First-principles data

[PET-OMAD-S (machine-learned potential)] antifluorite magnesium stannide: bulk modulus B0 = 45 GPa [lab value: bulk modulus 41.3 GPa (Voigt average from measured stiffnesses)]
[HSE06@PBE] PbBr2 (Pnma), +1% uniaxial strain along [100]: calculated energy gap = 3.3 eV